DFT results

formula; case; method; remark; mean H-Ru ICOHP for added H bonded to 2 Ru [eV]; avg. H-Ru bond order from ICOBI, added H on 2 Ru
H-covered Ru(10-10) at a coverage of 8.7 H atoms/nm², starting from the clean surface; simulation cell with a 0.92 nm² cross-section parallel to the surface; r²SCAN+rVV10; "from a provisional projection; its electronic state is in doubt; r2SCAN+rVV10's magnetism here may be an artefact"; -2.12; 0.33